With PBEsol ΔSCF on r²SCAN+rVV10 geometries, we obtain for a C atom (in C4H11OSi; bonded to 3 H and Si; one of 2 alike) of the adsorbed product of the step O-H* + SiMe3(OEt) → O-SiMe2(OEt)* + CH4 on silanol-terminated SiO2 (α-cristobalite, (101) face) with 4.9 single ≡Si–OH sites per nm² (areal coverage of 0.61 per square nanometer) (remark: its lab check passed, but had no case like this; the product may have lower forms) a core-level C 1s binding energy (from the vacuum level of the adsorbate-free surface, calibrated to one measured line) of 290.14 eV.